* HfAg₂LiNaS₄ (No. 111): MACE-MPA-0 (machine-learned potential) ΔE_f -0.97 eV per atom
* FeAuF₆ (iron gold fluoride) (No. 148), ε_biax = +0.8% in the (10-10) plane: r²SCAN magnetic moment per atom 0.38 μB per atom
* AuPdCuSn intermetallic (No. 119): r2SCAN+SOC ΔE_f -0.17 eV per atom
* Fe₃GaSi₂ (iron gallium silicide) (No. 191), ε_biax = +0.8% in the (0001) plane: HSE03 average volume per atom 14.3 Å³ per atom
* BaZnCd (C2/m): HISS computed band gap 0.00 eV
* YZrPSe (R3m): HSE DOS within ~0.2 eV of E_F 0.207 states/eV per atom, mean Fermi velocity ⟨v_F⟩ 4.024 10⁵ m/s
* TaRbOBr₄ (No. 5): HSE06+D3(BJ) bulk modulus B_0 21 GPa
* CaZrRhAl (F-43m): r²SCAN (remark: doubtful) electron band mass 0.29 m_0
* Mg₂HgI₆ (magnesium mercury iodide) (No. 12): r2SCAN+rVV10 avg. NN distance at the Hg site (6 neighbors) 3.013 Å
* Mo₂NbCN₂ (No. 38): r²SCAN average volume per atom 10.4 Å³ per atom
* Al₂In₂P₃As (No. 160), +3% biaxial strain in (0001), no Poisson relaxation: GFN1-xTB (tight binding) E(ε) − E(0) 18.27 meV/atom, mean in-plane normal stress in the tension-positive convention 3.807 GPa
* Mo3Pd (Pm-3n): HSE (remark: doubtful: it includes the strain energy of another functional's geometry) ΔE_f 0.15 eV per atom
* Al₂GaInP₂Sb₂ (No. 3): HSE mean separation ⟨d⟩ between phosphorus and its 4 closest neighbors 2.474 Å
* Hf4N3O (Cmmm): AM05 DOS within ~0.2 eV of E_F 0.338 states/eV per atom
* MgZnSiO4 (Cmc21): rigid-ion Morse (force field) highest zone-center phonon frequency of the computed cell 878.4 1/cm
* CsSbS2 (R-3m): r²SCAN ΔE_f -0.75 eV per atom